DFT results

tetragonal La₂Pt₄CuAs₃ in P-4m2, No. 115
functional: r²SCAN
absorption of a small sphere in water (400 to 700 nm): 15 μm²/μm³
absorption of a small sphere in water (700 to 1350 nm): 7.3 μm²/μm³

tetragonal Pd₉CuGa₂ in P4/mmm, No. 123
functional: r²SCAN
absorption of a small sphere in water (400 to 700 nm): 17 μm²/μm³
absorption of a small sphere in water (700 to 1350 nm): 4.1 μm²/μm³

rhombohedral SrZrSb₂ in R3m, No. 160
functional: r2SCAN+rVV10
absorption of a small sphere in water (400 to 700 nm): 14 μm²/μm³
absorption of a small sphere in water (700 to 1350 nm): 7.9 μm²/μm³

orthorhombic LaRu₂Ga₅ in Immm, No. 71
functional: r²SCAN
absorption of a small sphere in water (400 to 700 nm): 19 μm²/μm³
absorption of a small sphere in water (700 to 1350 nm): 5.8 μm²/μm³

trigonal AlSnS₂ in P3m1, No. 156
functional: r2SCAN+rVV10
absorption of a small sphere in water (400 to 700 nm): 25 μm²/μm³
absorption of a small sphere in water (700 to 1350 nm): 7.4 μm²/μm³

monoclinic Pt₂InSi₂ in C2/m, No. 12
functional: r²SCAN
absorption of a small sphere in water (400 to 700 nm): 12 μm²/μm³
absorption of a small sphere in water (700 to 1350 nm): 6.5 μm²/μm³

cubic ScCu₂Zn in Fm-3m, No. 225
functional: r²SCAN
absorption of a small sphere in water (400 to 700 nm): 28 μm²/μm³
absorption of a small sphere in water (700 to 1350 nm): 4.3 μm²/μm³

Ca3Pd2Sn4 in C2/m
functional: r²SCAN
absorption of a small sphere in water (400 to 700 nm): 18 μm²/μm³
absorption of a small sphere in water (700 to 1350 nm): 6.6 μm²/μm³

monoclinic Au₇Sb in C2/m, No. 12
functional: r²SCAN
absorption of a small sphere in water (400 to 700 nm): 19 μm²/μm³
absorption of a small sphere in water (700 to 1350 nm): 3.1 μm²/μm³

tetragonal Mg₄NiZn₃ in P4/mmm, No. 123
functional: r²SCAN
absorption of a small sphere in water (400 to 700 nm): 9.9 μm²/μm³
absorption of a small sphere in water (700 to 1350 nm): 1.9 μm²/μm³

tetragonal Ag₂AuIn in I4/mmm, No. 139
functional: r²SCAN
absorption of a small sphere in water (400 to 700 nm): 14 μm²/μm³
absorption of a small sphere in water (700 to 1350 nm): 2.4 μm²/μm³

cubic Cs₃Ca₄F₁₂ in Im-3m, No. 229
functional: r²SCAN
absorption of a small sphere in water (400 to 700 nm): 0.02 μm²/μm³
absorption of a small sphere in water (700 to 1350 nm): 0.38 μm²/μm³